the reaction PtF6(g) + Al(CH3)3(g) → Pt(s) + AlF3(g) + 3 CH3F(g)
functional: ωB97M-V with measured sublimation enthalpies
remark: this method missed its lab check
change in enthalpy on reaction, ΔH, at 298 K: -13.42 eV

reaction ScCl3(g) + 7/2 Si2Cl6(g) → ScSi(s) + 6 SiCl4(g)
functional: ωB97M-V with measured sublimation enthalpies and rev-vdW-DF2's formation energy of the solid
remark: this method missed its lab check
change in enthalpy on reaction, ΔH, at 298 K: -0.67 eV